{"formula": "monoclinic CrB₂O₄", "sg": "P2₁/c", "case": "double counting: following, kelvin: 600", "xc": "PBEsol+DMFT at 600 K, paramagnetic", "paramagnet's largest lasting local moment along one axis by DMFT [μB]": 3.9, "largest instantaneous local moment along one axis by DMFT [μB]": 3.98}
{"formula": "monoclinic Ba₂CoMnO₆", "sg": "C2/m", "case": "double counting: following, kelvin: 600", "xc": "PBEsol+DMFT at 600 K, paramagnetic", "paramagnet's largest lasting local moment along one axis by DMFT [μB]": 2.9, "largest instantaneous local moment along one axis by DMFT [μB]": 3.09}
{"formula": "orthorhombic FeV₂SbO₈", "sg": "Cmmm", "case": "double counting: fixed, kelvin: 1200", "xc": "PBEsol+DMFT at 1200 K with a fixed double counting, paramagnetic", "paramagnet's largest lasting local moment along one axis by DMFT [μB]": 4.3, "largest instantaneous local moment along one axis by DMFT [μB]": 4.38}
{"formula": "orthorhombic SrCuPt₂O₆", "sg": "Cmmm", "case": "double counting: following, kelvin: 600", "xc": "PBEsol+DMFT at 600 K, paramagnetic", "paramagnet's largest lasting local moment along one axis by DMFT [μB]": 0.8, "largest instantaneous local moment along one axis by DMFT [μB]": 0.93}
{"formula": "orthorhombic Ni₃O₄", "sg": "Cmmm", "case": "double counting: fixed, kelvin: 600", "xc": "PBEsol+DMFT at 600 K with a fixed double counting, paramagnetic", "paramagnet's largest lasting local moment along one axis by DMFT [μB]": 1.8, "largest instantaneous local moment along one axis by DMFT [μB]": 1.84}
{"formula": "triclinic FeCrCl₄", "sg": "P-1", "case": "double counting: fixed, kelvin: 600", "xc": "PBEsol+DMFT at 600 K with a fixed double counting, paramagnetic", "paramagnet's largest lasting local moment along one axis by DMFT [μB]": 4.0, "largest instantaneous local moment along one axis by DMFT [μB]": 4.02}
{"formula": "tetragonal BaSrCuHgO₄", "sg": "P4mm", "case": "double counting: following, kelvin: 600", "xc": "PBEsol+DMFT at 600 K, paramagnetic", "paramagnet's largest lasting local moment along one axis by DMFT [μB]": 0.3, "largest instantaneous local moment along one axis by DMFT [μB]": 0.82}
{"formula": "tetragonal SrLa₂Cu₂O₆", "sg": "I4/mmm", "case": "double counting: following, kelvin: 300", "xc": "PBEsol+DMFT at 300 K, paramagnetic", "paramagnet's largest lasting local moment along one axis by DMFT [μB]": 0.8, "largest instantaneous local moment along one axis by DMFT [μB]": 0.92}